Computed values

crystal	symmetry	case	functional	remark	result
Hf(NMe2)4 adsorbed on AlN(10-10), with one F on each top Al and one H on each top N	-	adsorbed as the whole molecule, 1.08 per square nanometre	r2SCAN+rVV10	-	net Bader charge on the adsorbate 0.10 e; vacuum level shift on adsorption -1.28 eV
Cl/NH-terminated β-Si3N4(0001) (6.0 Cl/nm², 6.0 NH/nm²)	-	etch step (*N)SiCl3 + HF(g) → *NH + SiCl3F(g) (HF breaking the last Si-N back bond; once the site has reacted with 2 HCl), lateral cell size: 1.50 nm²	r2SCAN+rVV10	includes the strain of a crowded layer	Si-F distance at the transition state (a bond that the reaction forms) 2.73 Å; N-H distance at the transition state (a bond that the reaction forms) 1.18 Å; F-H distance at the transition state (a bond that the reaction breaks) 1.28 Å; Si-N distance at the transition state (a bond that the reaction breaks) 1.85 Å; lower bound on the transition state's imaginary frequency 387 cm-1
hydroxylated m-HfO2(-111) (2.3 terminal OH and 2.3 μ-OH per nm²)	-	band of the antisymmetric C-H stretch of CH2 bonded to C and Si (mixed with the antisymmetric C-H stretch of CH2 bonded to two C; one mode per cell) at the reacting site after the step O-H* + Si(nPr)Cl3 → O-Si(nPr)Cl2* + HCl, slab model with a cell area of 1.3 nm²	r2SCAN+rVV10	not checked against measurements; the product may have lower forms	infrared intensity (per cell, field normal to the surface) 0.3 km/mol
α-cristobalite SiO2(101) with 4.9 single silanols per nm²	-	reaction Ge-O-H* + SiCl4 → Ge-O-SiCl3* + HCl (next cycle's ligand exchange; following O-H* + GeCl4 → O-GeCl3* + HCl and then O-GeCl3* + H2O → O-GeCl2(OH)* + HCl and then O-GeCl2(OH)* + H2O → O-GeCl(OH)2* + HCl and then O-GeCl(OH)2* + H2O → O-Ge(OH)3* + HCl; the grafted Ge is bonded to one O of the surface), 1.63 nm² cell	HSE06-D3(BJ)//r2SCAN+rVV10 with a ωB97M-V cluster correction	r2SCAN+rVV10 missed its lab check on barriers; a lower path may exist	activation barrier (from the adsorbed state) 0.83 eV; transition-state energy (relative to the separated reactants) 0.35 eV; reverse barrier (from the adsorbed products) 1.16 eV; overall barrier (largest rise from any state to a later one, desorption included) 0.83 eV
dissociation of adsorbed HCOOH to adsorbed COOH and H on Ru(10-15) with 1.8 preadsorbed acetylacetonate ligands per nm²	-	1.69 nm² cell, acac: acetylacetonate	RPBE//rev-vdW-DF2	the clean surface was searched harder than the layer; the saddle is mainly another motion than the bond's breaking; the clean surface's value is doubtful; the clean surface's cell may differ in width	energy of the transition state less that on the clean surface, both relative to the gas 0.16 eV
CH3OH adsorbed on Ir(111) precovered with 2.5 Me-amd per nm²	-	1.61 nm² cell, Me-amd: N,N'-dimethylacetamidinate	rev-vdW-DF2	this method missed its lab check on clean surfaces	adsorption energy (negative if bound) -0.69 eV
aqueous [Fe(C3H3O4)(H2O)5]⁺	-	octahedral, quintet, ligand bound by 1 carboxyl O, protonated at carboxyl O; ligand, in any protonation state: malonate	ωB97M-V/SMD//B3LYP-D4 with no outer waters	-	HOMO energy -8.625 eV; LUMO energy (may be a diffuse state) 0.459 eV; continuum solvation energy -363.2 kJ/mol; dipole moment (about the center of mass) 15.30 D
zircon (ZrSiO4)	-	interstitial H, spin state with total moment 1 μB for defect charge 0 and 0 μB for defect charge -1, metastable form of the defect at charge 0	DD-r2SCAN + one-dimensional multiphonon theory with HSE06 coupling	one charge is never the lowest (negative U); one vibration describes it poorly; other routes probably dominate; such values missed their lab check badly, and real capture can be far faster	direct multiphonon capture cross-section at 300 K (hole capture at charge -1) 7e-21 cm²
O at an interstitial site near the interface between the MoS2 monolayer and its amorphous SiO2 overlayer	-	0.2 Å into the monolayer MoS2 from interface 1, bonded to 1 S at charge 0, bonded to 1 S at charge -2, Fermi level at the VBM of monolayer MoS2, against O2 molecules	r2SCAN+rVV10	one site in one model; a charge may be bound only by the small cell; not checked against measurements	formation energy (charge -1) 1.15 eV
Ni(iPr-dad)2 adsorbed on Al/Ni-terminated NiAl(110) precovered with 21.9 Ni per nm²	-	1.64 nm² cell, iPr-dad: 1,4-diisopropyl-1,4-diazabutadiene	rev-vdW-DF2	-	C-H bond length within the adsorbate 1.15 Å
RhAl	Pm-3m	interstitial He, another low site, He next to 1 Al, 1.05 Å from the nearest ideal Al site	RPBE on rescaled r2SCAN geometries	not checked against measurements	relative energy (above r2SCAN's most stable site, which has He next to 1 Al and 1 Rh; without zero-point energy) 0.03 eV
m-ZrO2	-	substitutional Sr on the Zr site complexed with interstitial H, charge -1, atom: O with 1 H at 0.98 Å, 2 Zr at 2.18 Å, 1 Sr at 2.45 Å and 1 O at 2.55 Å, 1.0 Å from the defect	r2SCAN ΔSCF	such values missed their lab check	core-level O 1s binding-energy shift (relative to the same site in the perfect crystal) 1.50 eV; core-level O 1s binding-energy shift (relative to the mean over O's sites in the perfect crystal) 1.27 eV; initial-state part of the O 1s shift (relative to the same site in the perfect crystal) 0.70 eV; final-state (screening) part of the O 1s shift (relative to the same site in the perfect crystal) 0.80 eV
corundum (Al2O3)	-	substitutional C on the O site complexed with substitutional Ge on the Al site, charge 0, C1 symmetry, local vibrational mode: the only one	RPBE at r2SCAN's lattice	its lab check passed, but had no case like this	harmonic wavenumber 979 cm-1
SnF4(001)	-	reaction Sn* + 4 F* + 4 CF3COOH(g) → Sn vacancy + Sn(CF3COO)4(g) + 4 HF(g) at a top Sn atom (originally bonded to 6 F), in-plane supercell area: 1.65 nm2	rev-vdW-DF2//r2SCAN+rVV10	r2SCAN+rVV10 missed its lab check on which materials etch	overall reaction energy per atom removed 3.10 eV
a-InGaZnO4 at a low density of 5.53 g/cm³	-	Zn atom (bonded to 4 O; 3.42 Å from the defect) at an O vacancy with one H 4.3 Å away (charge +1; as H on metal; the missing O was bonded to 3 Ga and 1 Zn; the metals nearest to the vacant site are Ga at 2.1 Å, Zn at 2.2 Å, Ga at 2.4 Å, Ga at 2.5 Å and Ga at 3.1 Å)	r²SCAN	such values missed their lab check; a learned potential made the glass; the structure isn't a minimum in HSE06	quadrupole coupling C_Q of ⁶⁷Zn -26.5 MHz; field-gradient asymmetry η 0.67
bare Cu(111)	-	Si atom (bonded to 2 H and 2 N, and to 2 Cu of the surface) of intact adsorbed SiH2(NMe2)2, coverage 1.14 per nm²	r2SCAN+rVV10	-	bond length Si-H 1.63 Å; shortest bond length Si-N 1.71 Å; longest bond length Si-N 1.79 Å; bond length Si-Cu (to the surface) 2.33 Å; height above the adsorbate-free surface's top heavy atom 2.0 Å